compound, system, functional, remark, reacting H-Cl distance at the transition state [angstrom], reacting Hf-O distance at the transition state [angstrom], reacting O-H distance at the transition state [angstrom], reacting Hf-Cl distance at the transition state [angstrom]
a-HfO₂ (6.7 OH/nm²), "reaction O-H* + HfCl4 → O-HfCl3* + HCl at a full inhibitor layer of CF3C2H4SH (bound by CF3C2H4SH + OH* → C3H4SF3* + H2O; 3.3 per nm²), less one molecule per cell,, surface cell area 1.19 nm²", r2SCAN+rVV10, one patch of a glass that a learned potential made, 1.41, 1.94, 1.44, 2.88